Q: What does revM11 give for Al5As3InP3 (P3m1)?
A: The calculated direct band gap is 6.508 eV.

Q: What does RS-DDH give for rock-salt AgCl (Fm-3m) (+1.6% uniaxial strain along [111], other dimensions held)?
A: The calculated direct band gap is 4.972 eV.
Experimentally, unstrained AgCl (Fm-3m) has a smallest direct gap of 5.15 eV (single crystal, direct transition at zone centre).

Q: What does DFT-HSE06 give for Ag2GeHgTe4 (I-4)?
A: The calculated direct band gap is 0.578 eV.

Task: estimate the DFT-HSE06 result for Ga2SeSi (I-42d).
Answer: calculated direct band gap 1.846 eV

Q: What does optB88-vdW give for Au2Cs4PSb (Amm2)?
A: The calculated direct band gap is 1.147 eV.

Q: What does AM05 give for CsKRb2Mg4Bi4 (I4mm) (on the lattice of CsKRb2Mg4Sb4)?
A: The calculated direct band gap is 0.577 eV.

Q: What does r2SCAN+rVV10 give for As2B2GaN (P3m1)?
A: The calculated direct band gap is 0.225 eV.

Q: What does DFT-HSE06 give for pyrochlore Lu2O7Zr2 (Fd-3m)?
A: The calculated direct band gap is 4.079 eV.

Q: What does DFT-r2SCAN give for RuSbAs (Pmn21)?
A: The calculated direct band gap is 0.873 eV.

Task: estimate the mTASK result for BrI2Lu (P21/m).
Answer: calculated direct band gap 4.150 eV

Task: estimate the DFT-HSE06 result for AlN2Sc (C2/m).
Answer: calculated direct band gap 3.539 eV

Task: estimate the GW (G₀W₀@r2SCAN) result for montroydite (HgO) (Pnma) (-2% biaxial strain in the (001) plane).
Answer: calculated direct band gap 3.076 eV

Task: estimate the HSE03 result for RuS2 (Pnnm).
Answer: calculated direct band gap 2.575 eV
Experiment gives RuS2 (Pa-3) a smallest direct gap of 1.85 eV.

Q: What does EV93 give for GaGeRb (P63/mmc) (fixed KGaGe cell)?
A: The calculated direct band gap is 0.555 eV.

Task: estimate the rMGGAC result for AuLa3S6 (P-1) (biaxial ε_∥ = -3.6%, (001) plane).
Answer: calculated direct band gap 1.446 eV

Q: What does DFT-r2SCAN give for CaF6Pb2 (Immm)?
A: The calculated direct band gap is 5.207 eV.